DFT results

DFT-r2SCAN run on diffusion of the Si self-interstitial along the coincidence interface of tetragonal WSi2(110) with Si-terminated 3C-SiC(111), 4:9 coincidence cell, rotation angle 0.2°, SiC strained by -1.7% and -2.5% (remark: this method missed its lab check; an idealized interface) finished: segregation energy of the defect from the WSi2 lattice interior (negative = trapped at the boundary) = -3.55 eV